Simulation summary

ZrMg₃O₅ [C2/m] was studied in r2SCAN, where its formation energy equals -3.18 eV/atom.
Ni₆Co [P6̄m2] was studied in r2SCAN, where its volume equals 11.0 Å³/atom.